Crystal	Symmetry	Case	Theory	Calculated direct gap Eg,dir [eV]	measured
wurtzite zinc oxide	-	+1.6% (10-10) biaxial strain, out-of-plane dimension fixed	AM05	0.928	unstrained ZnO (P63mc): band gap 3.2 eV (300 K)
B2NP	Pmn21	at 3 GPa	TASK	0.981	-
SrCoO6Br	P312	-	HSE06 hybrid DFT	3.675	-
CsClF	I4/mmm	-	DFT (PBEsol)	3.232	-